DFT results

[transition-state theory on r²SCAN+rVV10] amorphous SiO2 with a surface OH concentration of 4.1 per nm², reaction O-H* + O-Mn(C5H5)* → (O)2Mn* + CpH (later ligand exchange; following O-H* + MnCp2 → O-Mn(C5H5)* + CpH; the grafted Mn is bonded to one O and one OH of the surface), 1.45 nm² cell (remark: this method missed its lab check on barriers; one patch of a glass that a learned potential made; the products lie above the transition state): log10 of the rate constant of crossing the barrier in s⁻¹ (100 °C) = 6.2, log10 of the rate constant of crossing the barrier in s⁻¹ (200 °C) = 7.5, log10 of the rate constant of crossing the barrier in s⁻¹ (300 °C) = 8.4, log10 of the rate constant of crossing the barrier in s⁻¹ (400 °C) = 9.0